With optB88-vdW, we obtain for Ca3Zn9InGa2 (Fmm2) (remark: doubtful: it includes the strain energy of another functional's geometry) a formation energy from the elements of -0.3 eV atom⁻¹.